Calculated properties

At the r²SCAN level, NdCr2B6 [Immm] shows a bulk modulus of 202 GPa.
According to GGA-PBEsol, HfNi4Pd [F-43m] has a bulk modulus of 218 GPa.
At the r²SCAN level, Cu3CrSe4 [P-43m] shows a bulk modulus of 37 GPa.
At the r²SCAN level, Pd4Au3Pb [Fmmm] shows a bulk modulus of 151 GPa.
At the r2SCAN+rVV10 level, Al4Bi3As [I-42m] shows a bulk modulus of 53 GPa.
At the r²SCAN level, Na3Sr2TaO6 [C2/m] shows a bulk modulus of 71 GPa.
At the r²SCAN level, Pr2IrSi2 [C2/m] shows a bulk modulus of 89 GPa.
At the r2SCAN+rVV10 level, TlCaCl3 [Cmcm] shows a bulk modulus of 29 GPa.
According to r²SCAN, HfZr3O [Pm-3m] has a bulk modulus of 135 GPa.
At the r2SCAN+U level, Fe4Ga2O9 [Cc] shows a bulk modulus of 221 GPa.
According to r²SCAN, Ca11(CN2)2N6 [P42/mnm] has a bulk modulus of 76 GPa.
According to r²SCAN, Heusler Pd2TiAl [Fm-3m] has a bulk modulus of 172 GPa.
At the r²SCAN level, CaLaPt2 [Amm2] shows a bulk modulus of 80 GPa.
According to r²SCAN, Zn5SeS4 [I-4] has a bulk modulus of 76 GPa.
At the r2SCAN+U level, NaSr9Fe5Mo5O30 [I-4] shows a bulk modulus of 142 GPa.
According to r²SCAN, TiV2Mo [Immm] has a bulk modulus of 164 GPa.